DFT results

Calculations on a C atom (in C5H4N; bonded to H and 2 C; one of 3 alike) of reacted pyridine (split into C5H4N (on Ir and O) and H (on Ir)) on (111) surface of iridium with 25% of its fcc hollows occupied by oxygen in a 2×2 superstructure (coverage 0.98 × 10¹⁴ cm⁻²) with PBEsol ΔSCF on r2SCAN+rVV10 geometries (remark: not checked against measurements; other products may be lower) yield a core-level C 1s binding-energy shift (relative to C bonded to H and 2 C in gaseous pyridine, a mean over 3 such atoms, after adding the adsorbate-free surface's work function) of -1.17 eV.
Calculations on an isolated W adatom on Mo(110) with 25% Ga in the top layer with GGA-PBEsol (remark: not checked against measurements; the added element's arrangement is assumed) yield a minimum activation energy for surface diffusion by hopping of 1.552 eV and an adatom–substrate atom exchange barrier of 1.014 eV.
With HSE06 ΔSCF on r2SCAN+rVV10 geometries, we obtain for a C atom (bonded to 3 H and N; one of 6 alike) of intact adsorbed In(NMe2)3 on hydroxylated α-Al2O3(0001) surface with 15.3 bridging OH groups per nm² (coverage 0.73 × 10¹⁴ cm⁻²) (remark: not checked against measurements) a core-level C 1s binding-energy shift (relative to C bonded to 3 H and N in gaseous In(NMe2)3) of -0.98 eV.
Calculations on Be on Si's site next to Sc on Si's site in 4H-SiC [P63mc] (in its lowest form at each charge) with r²SCAN (remark: not checked against measurements) yield a V_rel (q = -2, E_F = VBM) of 7.8 Å^3, a V_rel (q = -2, E_F = CBM) of 7.1 Å^3, a rate of change of the formation energy with equibiaxial tensile strain in (001), charge -2, Fermi level at the top of the valence band of -231 meV/%, a rate of change of the formation energy with uniaxial-stress tensile strain along [100], q = -2, Fermi energy at the valence band edge, lowest value over orientations of -92 meV/% and a maximum strain derivative of the defect formation energy over orientations, uniaxial tension along [100], charge state -2, Fermi level at the VBM of -92 meV/%.
With PBEsol ΔSCF on r2SCAN+rVV10 geometries, we obtain for a C atom (in C9H21O3Ti; bonded to 3 H and C; one of 6 alike) of the adsorbed product of the step O-H* + Ti(OiPr)4 → O-Ti(OiPr)3* + iPrOH on hydroxylated monoclinic ZrO2(001) surface (7.5 bridging OH/nm²) (coverage 0.93 × 10¹⁴ cm⁻²) (remark: not checked against measurements; the product may have lower forms) a core-level C 1s binding-energy shift (relative to C bonded to 3 H and C in gaseous Ti(OiPr)4) of -0.50 eV.
With LAK on r2SCAN geometries, we obtain for a Zn atom (bonded to 3 O and 1 H; to 3 O without the defect; 1.70 Å from the defect) at interstitial H (charge -1; as H on metal; nearest metals Zn at 1.6 Å, Zn at 1.7 Å, Zn at 2.9 Å, Zn at 3.1 Å and Zn at 3.2 Å) in amorphous phase of In-Ga-Zn-O with 1:3:6 cation stoichiometry (remark: such values missed their lab check; a learned potential made the glass; usually not the lowest form at this charge; includes a lasting rearrangement of the glass) a C_Q (e²qQ/h) of ⁶⁷Zn of -19.9 MHz.
With PBEsol ΔSCF on r2SCAN+rVV10 geometries, we obtain for an N atom (in C6H16N2Zr; bonded to 2 C and Zr; one of 2 alike) of the adsorbed product of the step O-H* + O-Zr(NEtMe)3* → (O)2Zr(NEtMe)2* + HNEtMe (earlier: Zr(NEtMe)4 binds at O-H and loses NEtMe as HNEtMe) on am-InGaZnO4 with a surface OH concentration of 6.9 per nm² (coverage 0.86 × 10¹⁴ cm⁻²) (remark: its lab check passed, but had no case like this; one small patch, and a learned potential made the glass; the surface is metastable, as it has a lower form; the product may have lower forms) an E_B(N 1s) (adsorbate-free surface E_vac = 0, calibrated to one experimental line) of 402.33 eV.
With optB88-vdW//rev-vdW-DF2, we obtain for the reaction (EtCp)* → cyclo[C(CHCH3)CHCHCHCH]* + H* on Co/Si-terminated CoSi2(110) (remark: the same calculation in rev-vdW-DF2 missed its lab check) an intrinsic activation energy of the surface step, from the adsorbed reactant of 0.19 eV.
With GGA-PBEsol, we obtain for Zr at the (11-24)[1-100] symmetric tilt grain boundary of hcp Ru (one solute per 0.65 nm² of boundary area) (remark: only its sign in r2SCAN was checked against measurements) a Rice-Wang change in cleavage work per impurity atom (negative when embrittling), impurity at its minimum-energy site on either cleaved surface of -0.94 eV.
Calculations on F_O in amorphous In-Ga-Zn-O (In:Ga:Zn = 3:2:1) (parent site O, CN = 3: Ga (1.82 Å), Zn (1.88 Å), In (2.14 Å)) with HSE (remark: a learned potential made the glass; not checked against measurements; one site in one model) yield a Fermi level, counted upwards from the conduction band minimum, at which the ion takes two electrons and parts into a neutral O vacancy and a distant ion (charge +1) of 0.54 eV.
With r2SCAN+rVV10, we obtain for SiH3(NMe2) adsorbed on TiN(111), with a full layer of F in the places of the next N (non-dissociative adsorption, θ = 1.08 nm⁻²) (remark: not checked against measurements; an idealized termination) a binding energy to the surface (negative if bound) of -0.44 eV.
With ωB97M-V/SMD//B3LYP-D4 with no outer waters, we obtain for aqueous [Ti(C5H7O2)2(H2O)2]²⁺ (octahedral, singlet, ligand bound by 4 carbonyl O; ligand, in any protonation state: acetylacetonate) a HOMO energy level (E_HOMO) of -9.906 eV, a LUMO eigenvalue (state may have diffuse character) of -1.714 eV, a continuum solvation free energy ΔG_solv of -730.8 kJ mol⁻¹ and a μ (center-of-mass origin) of 8.36 D.